Crystal & System & Theory & Remark & Result \\
\hline
perovskite BaZrO3 with 1 Ga for Zr and 1 F for O in 8 formula units & lowest arrangement found, stress-free, space group P4 & r2SCAN+rVV10 & not checked against measurements & O character of the VBM 0.99; relative contribution of Zr orbitals to the CB edge 0.89; relative contribution of Ba orbitals to the CB edge 0.06; relative contribution of O orbitals to the CB edge 0.05 \\
Ruddlesden-Popper Sr5Sn4O13 & stress-free, space group Cmc21 & r2SCAN+rVV10 & not checked against measurements & O character of the VBM 0.95; relative contribution of O orbitals to the CB edge 0.48; relative contribution of Sn orbitals to the CB edge 0.47; relative contribution of Sr orbitals to the CB edge 0.06 \\